{"compound": "CaRh3GaSn", "space_group": "P-6m2, no. 187", "method": "r2SCAN", "principal component of the electric field gradient at the calcium site [×10²¹ V/m²]": 0.87, "ηQ(Ca)": 0.00, "magnitude of e²qQ/h at the Ca site [MHz]": 0.856, "max. NQR freq. (Ca) [MHz]": 0.183, "principal component of the electric field gradient at the rhodium site [×10²¹ V/m²]": 6.87, "ηQ(Rh)": 0.37}
{"compound": "AgHf4Te8", "space_group": "F-43m", "method": "r2SCAN+rVV10", "σ_abs/V for a small spherical nanoparticle in water at λ = 400–700 nm [μm²/μm³]": 16, "σ_abs/V for a small spherical nanoparticle in water at λ = 700–1350 nm [μm²/μm³]": 3.6}
{"compound": "rubidium tetracyanoborate (RbBC4N4)", "space_group": "I4_1/a, no. 88", "method": "r2SCAN", "Rb 4p electron count per atom (filled states)": 6.0, "occupied Rb 4p band center relative to the valence band maximum [eV]": -6.68, "B 2p electron count per atom (filled states)": 2.3, "occupied B 2p band center relative to the valence band maximum [eV]": -4.54, "C 2p electron count per atom (filled states)": 2.5, "occupied C 2p band center relative to the valence band maximum [eV]": -1.83}
{"compound": "Fe2Pd3Pt3", "space_group": "Pmmm, no. 47", "method": "r2SCAN", "⟨q_Bader⟩(Fe) [e]": 0.96, "⟨q_Bader⟩(Pd) [e]": -0.14, "⟨q_Bader⟩(Pt) [e]": -0.50}
{"compound": "Ba2Zn2In", "space_group": "Cmmm, no. 65", "method": "r2SCAN", "In 5p electron count per atom (filled states)": 2.9, "occupied In 5p band center relative to the Fermi level [eV]": -1.01}
{"compound": "Ba2PdCu3Sb4", "space_group": "P-4m2", "method": "r2SCAN", "N(EF) with SOC [per eV per atom]": 0.38}
{"compound": "Cs2NaCmI6", "space_group": "Fm-3m", "method": "r2SCAN+rVV10 shifted to the HSE06 gap", "long-wavelength refractive index": 1.85, "electronic contribution to the dielectric constant": 3.43, "589 nm refractive index": 1.90, "Abbe's number": 25, "threshold energy for direct absorption of 1 per micrometer [eV]": 4.27, "calculated excess of the optical onset over the energy gap [eV]": 0.12}
{"compound": "NbWB3", "space_group": "Cmcm", "method": "r2SCAN", "NN B–B separation [angstrom]": 1.79, "first-neighbor distance r(W–B) [angstrom]": 2.29, "first-neighbor distance r(Nb–B) [angstrom]": 2.42}
{"compound": "Hf2O(AsO4)2", "space_group": "C2/m", "method": "r2SCAN", "cell volume per atom [Å³ per atom]": 14.0}
{"compound": "KNiBr3", "space_group": "Pnma, no. 62", "method": "r2SCAN+U+rVV10", "magnitude of e²qQ/h at the Ni site [MHz]": 11.8, "max. NQR freq. (Ni) [MHz]": 5.90}
{"compound": "La2PtZn3", "space_group": "Pmm2, no. 25", "method": "r2SCAN", "elastic tensor component C11 [GPa]": 78.9, "elastic tensor component C12 [GPa]": 47.2, "elastic tensor component C13 [GPa]": 54.3, "elastic tensor component C22 [GPa]": 121, "elastic tensor component C23 [GPa]": 63.0, "elastic tensor component C33 [GPa]": 123}
{"compound": "VPP ((VO)2P2O7)", "space_group": "Pbcn, no. 60", "method": "r2SCAN+U", "elastic tensor component C44 [GPa]": 51.3, "elastic tensor component C55 [GPa]": 49.5, "elastic tensor component C66 [GPa]": 117}